When CaUPd6 (P4/mmm) is calculated with DFT (r2SCAN), the electrons per atom (filled shells, U 6d) is 2.8, the band centre from the Fermi level (filled shells, U 6d) is -3.41 eV, the electrons per atom (filled shells, U 5f) is 2.8, the band centre from the Fermi level (filled shells, U 5f) is -1.18 eV, the electrons per atom (filled shells, Pd 4d) is 9.3 and the band centre from the Fermi level (filled shells, Pd 4d) is -2.84 eV. We ran DFT (r2SCAN) on WC-type CrC and found that its electrons per atom (filled shells, Cr 3d) is 5.0, its band centre from the Fermi level (filled shells, Cr 3d) is -2.77 eV, its electrons per atom (filled shells, C 2p) is 3.1 and its band centre from the Fermi level (filled shells, C 2p) is -3.94 eV. We ran DFT (r2SCAN) on PbBiO₂Br (No. 63) and found that its electrons per atom (filled shells, Bi 6p) is 1.4, its band centre from the valence band top (filled shells, Bi 6p) is -3.33 eV, its electrons per atom (filled shells, O 2p) is 4.9, its band centre from the valence band top (filled shells, O 2p) is -2.57 eV, its electrons per atom (filled shells, Br 4p) is 5.5 and its band centre from the valence band top (filled shells, Br 4p) is -1.59 eV. When Sr2CmSbO6 (P21/c) is calculated with DFT (r2SCAN), the electrons per atom (filled shells, Cm 6d) is 1.3, the band centre from the valence band top (filled shells, Cm 6d) is -3.41 eV, the electrons per atom (filled shells, Cm 5f) is 7.1, the band centre from the valence band top (filled shells, Cm 5f) is -0.92 eV, the electrons per atom (filled shells, Sb 5s) is 0.7 and the band centre from the valence band top (filled shells, Sb 5s) is -8.27 eV. We ran r²SCAN+rVV10 on Ba₂ZnGa (No. 160) and found that its electrons per atom (filled shells, Ba 5p) is 6.0, its band centre from the Fermi level (filled shells, Ba 5p) is -14.35 eV, its electrons per atom (filled shells, Zn 3d) is 10, its band centre from the Fermi level (filled shells, Zn 3d) is -7.38 eV, its electrons per atom (filled shells, Ga 4s) is 1.7 and its band centre from the Fermi level (filled shells, Ga 4s) is -5.94 eV. We ran DFT (r2SCAN) on AcRhF₇ (No. 4) and found that its electrons per atom (filled shells, F 2p) is 5.5 and its band centre from the valence band top (filled shells, F 2p) is -3.53 eV. We ran r²SCAN+rVV10 on Ba₂Zn₂As₃ (No. 12) and found that its electrons per atom (filled shells, Ba 5p) is 6.0, its band centre from the valence band top (filled shells, Ba 5p) is -13.64 eV, its electrons per atom (filled shells, Zn 3d) is 10, its band centre from the valence band top (filled shells, Zn 3d) is -7.43 eV, its electrons per atom (filled shells, As 4s) is 1.8 and its band centre from the valence band top (filled shells, As 4s) is -10.63 eV. When RbAgSO₄ (No. 159) is calculated with DFT (r2SCAN), the electrons per atom (filled shells, Rb 4p) is 6.0, the band centre from the valence band top (filled shells, Rb 4p) is -9.08 eV, the electrons per atom (filled shells, Ag 4d) is 9.9, the band centre from the valence band top (filled shells, Ag 4d) is -1.20 eV, the electrons per atom (filled shells, S 3p) is 1.2 and the band centre from the valence band top (filled shells, S 3p) is -6.65 eV.